Simulation summary

Within HSE, Cs2Na2Mg4SbAs3 (#107) (remark: doubtful: it includes the strain energy of another functional's geometry) is found to have a CsNaMg2Sb2–CsNaMg2As2 mixing energy (P4mm endmembers as reference) of -6.273 meV/atom. Within LDA (VWN), D019 WCo3 (#194) is found to have a DOS near E_F (about ±0.2 eV) of 0.896 states/eV per atom, an electron spin polarization in an energy window around E_F of -1.01 % and a largest single-site spin moment (m_max) of 0.250 μ_B. MgCoGa (#107) (on the lattice of MgRuGa) was studied in PBEsol+SOC, where its net spin moment equals 0.22 μB per atom. Sr2AuP (Fm-3m) was studied in r²SCAN, where its calculated VBM–CBM gap equals 0.83 eV.